DFT results

Compound & Symmetry & Case & Theory & Remark & Result \\
\hline
α-AlF₃ & R3̄c, no. 167 & point defect Cu_{Al} & DFT (r2SCAN) & this charge state isn't settled & Bader charge of the Cu atom (defect charge +1) 1.87 e \\
Ho-doped tetragonal (P42/nmc) Hf₀.₅Zr₀.₅O₂ with Ho on 6.25% of cation sites and compensating vacancies on 1.56% of O sites & - & zero pressure, one Hf₁₅Zr₁₅Ho₂O₆₃ SQS & DFT (r2SCAN) & not checked against measurements & shortest edge of the pseudocubic cell 5.092 Å; middle edge of the pseudocubic cell 5.100 Å; longest edge of the pseudocubic cell 5.193 Å \\
Ba-doped tetragonal (P42/nmc) ZrO₂ with Ba on 3.12% of cation sites and compensating vacancies on 1.56% of O sites & - & in-plane cell vectors of the polar phase's (111) plane scaled by +2% biaxial strain, own orientation of lowest energy, one special quasi-random Zr₃₁BaO₆₃ cell & r2SCAN+rVV10 & the tetragonal cell is distorted, and is tetragonal only on average & density 5.959 g/cm³; effective polar phonon frequency 236 cm-1 \\
B1-phase AlN with Lu occupying 50% of cation sites & - & zero pressure, one Al₂₄Lu₂₄N₄₈ SQS & HSE06 on r2SCAN+rVV10 geometries & not checked against measurements & highest filled level relative to the wurtzite phase's (aligned at the anions) 1.00 eV; lowest empty level relative to the wurtzite phase's (aligned at the anions) -0.76 eV \\
clean Cu(111) & - & reaction Ru(EtCp)2 → C14H17Ru* + H* (by C-H scission; Ru(EtCp)2 = bis(ethylcyclopentadienyl)ruthenium) at a full inhibitor layer of butanethiol (bound by BuSH → C4H9S* + ½ H2; 6.1 per nm²), less one molecule per cell,, supercell area 1.48 nm², p_gas = 10 Pa & transition-state theory on optB88-vdW//r2SCAN+rVV10 & not checked against measurements; an unconfirmed saddle; assumes that the H is carried off; with estimated vibrations & log10 of the net rate per site in s⁻¹, ignoring competing reactions (150 °C) -17.9; log10 of the net rate per site in s⁻¹, ignoring competing reactions (250 °C) -14.6; log10 of the net rate per site in s⁻¹, ignoring competing reactions (350 °C) -12.3 \\
neutral Na atom interacting with a neutral Mo atom in vacuum & - & spin-polarized (unrestricted), lowest state found & scalar-relativistic r2SCAN & - & net number of unpaired spins (1.1 Å apart) 3; net number of unpaired spins (1.2 Å apart) 3; net number of unpaired spins (1.3 Å apart) 3; net number of unpaired spins (1.4 Å apart) 3; net number of unpaired spins (1.5 Å apart) 3; net number of unpaired spins (1.6 Å apart) 5 \\
the reaction CH3CHCH2* → CH3CHCH* + H* on Ru/Si-terminated CsCl-type RuSi(110) & - & - & r2SCAN+rVV10//rev-vdW-DF2 & the same calculation in rev-vdW-DF2 missed its lab check & activation barrier from the adsorbed reactant 0.88 eV; energy of the transition state relative to the gas-phase reactant -0.15 eV \\
bare CoSi2(111), ending in a Si-Co-Si trilayer & - & surface Co atom (bonded to 7 Si, and to C of the adsorbate; 0.5 Å below the adsorbate-free surface's top heavy atom) beside reacted hexafluorobutadiene (split into C4F5 (on Co and Si) and F (on Si)), coverage 0.91 per nm² & PBEsol ΔSCF on r2SCAN+rVV10 geometries & its lab check passed, but had no case like this; its calibration, in a metal, may not carry over; other products may be lower & core-level Co 2p3/2 binding energy (from the Fermi level, calibrated to one measured line) 778.68 eV \\
gas-phase ion-pair formation e⁻ + GaCl3(NHMe2) → GaCl2(NHMe2)⁺ + Cl⁻ + e⁻ & - & - & PBE0-D3(BJ)//ωB97X-D3(BJ) & not checked against measurements & thermochemical threshold energy at 0 K 7.35 eV \\
bixbyite Y₂O₃ & - & point defect Al_{Y}, site 8a, first coordination shell 6 × O, average site–O distance 2.28 Å & hybrid DFT (HSE06) & this charge state isn't settled & distance from the Al atom to its nearest neighbour, O (charge 0) 2.04 Å; displacement of the Al atom from the lattice site (charge 0) 0.01 Å; distance from the Al atom to its nearest neighbour, O (charge -1) 1.95 Å; displacement of the Al atom from the lattice site (charge -1) 0.03 Å; distance from the Al atom to its nearest neighbour, O (charge -2) 1.84 Å; displacement of the Al atom from the lattice site (charge -2) 1.27 Å \\
zinc-blende ZnTe & - & point defect Sb_{Te}, dopant-favourable growth limit, (Δμ_Sb, Δμ_Te) = (0, -0.96) eV with respect to the elements & r2SCAN+rVV10 with HSE06 band edges & not checked against measurements & formation energy with Fermi level at valence band top (charge -1) 1.30 eV; formation energy with Fermi level in mid gap 0.14 eV \\
amorphous indium gallium zinc oxide with an atomic ratio of In:Ga:Zn = 1:1:4 & - & Zn atom (bonded to 4 O; 3.74 Å from the defect) at an O vacancy holding one H (charge -1; as H on metal; the missing O was bonded to 1 Ga and 2 Zn; nearest metals Zn at 1.6 Å, Zn at 1.7 Å, Zn at 2.1 Å, Zn at 2.2 Å and Zn at 3.3 Å) & LAK on r2SCAN geometries & such values missed their lab check; a learned potential made the glass; it may ionize in a larger cell; metals trap two of the electrons, and in HSE06 such forms are almost never as stable as charge +1; includes a lasting rearrangement of the glass & quadrupole coupling C_Q of ⁶⁷Zn -22.5 MHz \\
thin-film AlN(0001) capacitor (wurtzite phase, NiO₂-terminated LaNiO₃(001) electrodes, short-circuited) & - & 8 cation planes thick, cubic perovskite LaNiO3 strained to fit the film, single domain & PBEsol on r2SCAN+rVV10 geometries & the same calculation in r2SCAN+rVV10 missed its lab check; an electrode reconstructed; an interface reacted; sensitive to spin; includes any change in the interface's bonding & change in the electron barrier on polarization switching (pointing away from the electrode minus toward it) -0.16 eV \\
Cl-terminated Si(111) with one Cl per top-layer Si atom & - & etch step (*Si)3SiCl + Cl2(g) → (*Si)2SiCl2 + *SiCl (Cl2 breaking the Si-Si back bond), 1.15 nm^2 surface supercell & ωB97M-V//r2SCAN+rVV10 & not checked against measurements; an adsorbed atom ends beneath the surface & reaction energy (from the separated reactants to the product, at the best site found) 0.36 eV \\
beta-Si3N4 & P63/m & Zn on Si's site, charge -2 & DFT-PBEsol & its small supercell probably lowers the symmetry & distance from Zn to N (the 3 nearest N) 1.92 Å; stretching force constant between Zn and N (the 3 nearest N) 9.1 eV/Å²; distance from Zn to N (the 4th nearest N) 1.93 Å; stretching force constant between Zn and N (the 4th nearest N) 8.3 eV/Å² \\
wurtzite-type Al₀.₇₅Sc₀.₂₅N with yttrium substituted on 16.7% of the cation sites & - & (0001) film, in-plane biaxial strain +1%, a single quasi-random Al₂₈Sc₁₂Y₈N₄₈ configuration & r2SCAN+rVV10 & - & volume per cation site 24.76 Å³; c/a ratio 1.474; mean internal parameter u 0.4064; mean in-plane stress (positive if tensile) 2.3 GPa \\
intermetallic CuAl & C2/m, no. 12 & point defect Mg_{Al}, 4i Wyckoff site of Al, closest atom Cu at a distance of 2.50 Å, unit cell with β = 125° & DFT (r2SCAN) & - & relaxation volume (240-site supercell) 4.1 Å³; distance from the defect atom to the nearest Cu atom 2.55 Å; Bader charge of the Mg defect atom 1.58 e \\
[Au(NH₃)₂(H₂O)₂]³⁺ dissolved in water & - & square-planar coordination, spin singlet & ωB97M-V/SMD//B3LYP-D4 with no outer waters & - & intrinsic atomic orbital charge on Au 1.49 e; mean intrinsic atomic orbital charge per ammonia ligand 0.48 e; mean intrinsic atomic orbital charge per water ligand 0.27 e; intrinsic atomic orbital charge on the most positive H 0.474 e \\
clean Mo(110) & - & reaction MoO2Cl2 → MoO2Cl* + Cl* at a full inhibitor layer of acetylacetone (enol) (bound by Hacac → C5H7O2* + ½ H2; 3.3 per nm²), simulation cell cross-section 1.54 nm² & r2SCAN+rVV10 & an unconfirmed saddle & reacting Mo-Cl distance at the transition state (shorter of two) 2.43 Å; reacting Mo-Cl distance at the transition state (longer of two) 3.57 Å \\
tantalum nitride TaN & P6̄m2, no. 187 & suspended 0.57 nm diameter [101̄0]-oriented nanowire, 12 atoms/cell, cell formula Ta₆N₆ & PBEsol on rescaled r2SCAN geometries & run without spin, though it may be magnetic & density of states at the Fermi level (broadened, with the Fermi level inside its gap) 0.0262 states/(eV atom) \\
SiH₂I(ads) → SiHI(ads) + H(ads) on Si-terminated NbSi₂(101̄2) & - & - & rev-vdW-DF2 & further bonds break past the saddle & Si-H distance in the transition state (breaking bond) 1.96 Å; magnitude of the transition state's imaginary frequency (rigid slab) 451 cm-1; net Bader charge on the adsorbate in the transition state -0.63 e; zero-point correction to the forward barrier -0.06 eV \\
antipolar Pbca ZrO₂ (011) slab in vacuum (8 cation layers) & - & H₂O adsorbed on both surfaces at 3 per 74 Å² each, indexed to lattice parameters 10.1, 5.3 and 5.1 Å & r2SCAN+rVV10 & not checked against measurements; sensitive to the arrangement of H & mean bond length of O bound to 3 cations (at the face with the higher vacuum level) 2.13 Å; mean Bader charge of O bound to 3 cations (at the face with the higher vacuum level) -1.32 e; mean bond length of OH bound to 1 cation (at the face with the higher vacuum level) 1.99 Å; mean Bader charge of OH bound to 1 cation (at the face with the higher vacuum level) -0.67 e; mean bond length of OH bound to 2 cations (at the face with the higher vacuum level) 2.18 Å; mean Bader charge of OH bound to 2 cations (at the face with the higher vacuum level) -0.70 e \\
amorphous In-Zn-O with In:Zn = 1:1 & - & In atom (neighbours O at 2.06, 2.06, 2.13, 2.15 and 2.46 Å; nearest metal Zn at 2.77 Å; 2.12 Å from the defect) at an O vacancy (charge +1; the missing O was bonded to 3 In and 1 Zn; nearest metals Zn at 1.8 Å, In at 2.1 Å, In at 2.1 Å, In at 2.9 Å and In at 3.1 Å) & DFT (r2SCAN) & not checked against measurements; a learned potential made the glass; it may ionize in a larger cell; this method's Ga and In couplings were 30 to 70% too small in two measured radicals; the isotropic part lacks core polarization; this form is never the stable one in HSE06 & isotropic ¹¹⁵In hyperfine coupling -23.3 MHz; principal ¹¹⁵In hyperfine value (smallest in size) -3.8 MHz; principal ¹¹⁵In hyperfine value (middle in size) -32.0 MHz; principal ¹¹⁵In hyperfine value (largest in size) -34.2 MHz \\
SiN(C(CH₃)(NCH₃))(CH₃)_ad → Me-amd_ad + Si_ad at the iridium (111) surface & - & Me-amd: N,N'-dimethylacetamidinate & harmonic transition-state theory on optB88-vdW//rev-vdW-DF2 & the same calculation in rev-vdW-DF2 missed its lab check on barriers & log10 of the forward rate constant in s⁻¹ (200 °C) 11.5; log10 of the forward rate constant in s⁻¹ (300 °C) 11.7; log10 of the forward rate constant in s⁻¹ (400 °C) 11.8; log10 of the backward rate constant in s⁻¹ (300 °C, per site at unit coverages) 8.5 \\
Zn-O bond cleavage in Zn(OH)(H₂O)₂-OSn(OH)₃ (a cluster model for In, Ga, Zn or Sn oxides such as IGZO or ITO) by aqueous HF & - & 3 extra explicit H2O, [etchant] = 1 M, incoming ligand coordinates to the metal first & ωB97M-V/SMD//B3LYP-D4 & this method missed its lab check; includes the metal's uptake of water; the metal may hold too few waters; forms with a further bridge, which can be much lower, were left out & Gibbs energy of the reactant complex relative to the separated reactants (25 °C) -91.7 kJ/mol; Gibbs energy of the first transition state relative to the separated reactants (Zn-F forms, 25 °C) -77.4 kJ/mol; Gibbs energy of the intermediate relative to the separated reactants (with the bond whole and a new group other than water on the metal, 25 °C) -106.6 kJ/mol; Gibbs energy of the second transition state relative to the separated reactants (Zn-O breaks, 25 °C) -64.0 kJ/mol; Gibbs energy of the product complex relative to the separated reactants (25 °C) -82.1 kJ/mol \\
monoclinic HfO2 & P21/c & P on O's site, charge +2, spin 1/2, on the O site with 3 Hf at a mean 2.08 Å, about C1 symmetry, nucleus: O with 4 Hf at 2.12 to 2.28 Å, 2.77 Å from the atom with the most spin & hybrid DFT (HSE06) & this charge is never the stable one & isotropic ¹⁷O hyperfine coupling a -17.8 MHz; axial ¹⁷O hyperfine coupling b (A∥ = a + 2b) -5.65 MHz; quadrupole coupling eQVzz/h of ¹⁷O 0.62 MHz; field-gradient asymmetry η 0.61; net spin on the atom (in its Voronoi cell) 0.042 electrons; net s spin on the atom (in its PAW sphere) 0.002 electrons \\
a-SiO₂ surface terminated by 4.1 Si-CH₃ nm⁻² & - & reaction BuSH → SBu* + H* (by S-H scission, opening one of the surface's Si-O bonds; BuSH = butanethiol), supercell area 1.45 nm², p_gas = 10 Pa & transition-state theory on ωB97M-V//r2SCAN+rVV10 & r2SCAN+rVV10 missed its lab check on sticking probabilities; may include the release of crowding strain; one patch of a glass that a learned potential made; the slab may have a lower form & Arrhenius activation energy of the reaction from the adsorbed state (250 °C) 1.37 eV; log10 of the rate constant of the reaction from the adsorbed state in s⁻¹ (250 °C) -1.5; log10 of the reverse rate constant in s⁻¹ (250 °C) 4.3; log10 of the forward rate per site in s⁻¹, ignoring the reverse reaction (250 °C) -8.8 \\
TaCl₅ on the 2×1 reconstructed Ge(100) surface terminated by one H per dimer atom & - & molecular adsorption, coverage 0.78 nm⁻² & r2SCAN+rVV10 & - & shortest bond from adsorbate Ta to surface H 1.99 Å; largest change in Ta-Cl bond length on adsorption 0.068 Å \\
reaction cyclo[C(CH3)CHC(CH3)OSiO]* → SiOC(CH3)(CHC(CH3)(O))* on Rh(111) & - & - & rev-vdW-DF2 & this method missed its lab check & activation barrier from the adsorbed reactant 0.38 eV \\
α-Al₂O₃ & R3̄c, no. 167 & point defect Cr_{Al}, neutral defect with 3 unpaired electrons, directionally averaged & r2SCAN + T-matrix and Boltzmann transport & this method missed its lab check; leaves out scattering by the defect's spin or reorientation & threshold defect concentration (lowering the lattice thermal conductivity at 300 K by 10%) 1.9e+20 cm⁻³ \\
H:Si₀.₅Ge₀.₅(100)-2×1 with one terminal H on each of the two atoms of every dimer & - & recoil ejection of GeH from the surface, kick along the outward normal to the group GeH as a whole, which has 1 Ge-Ge and 2 Ge-Si bonds to the surface and whose Ge lies 1.46 Å below the highest atom, 1.22 nm² cell at 0 K, one trajectory after a recoil of 9.53 eV & r2SCAN molecular dynamics & - & kinetic energy of the GeH along the normal (at 112.58 fs) 1.45 eV; kinetic energy of the GeH along the normal (at 140.42 fs) 1.02 eV; kinetic energy of the GeH along the normal (at 174.02 fs) 0.70 eV \\
bare (100) face of TiN & - & reaction [C2H5O]* + Ru(EtCp)(dmpd) → dmpd* + [C2H5O]Ru(EtCp) (Ru(EtCp)(dmpd) = (2,4-dimethylpentadienyl)(ethylcyclopentadienyl)ruthenium) at a full inhibitor layer of ethanol (bound by EtOH → C2H5O* + ½ H2; 6.7 per nm²), simulation cell cross-section 1.78 nm² & optB88-vdW//r2SCAN+rVV10 & not checked against measurements; from a constrained structure, not a true saddle; its electronic state is in doubt & transition-state energy (relative to the separated reactants) 5.77 eV; activation barrier (from the adsorbed state) 6.50 eV \\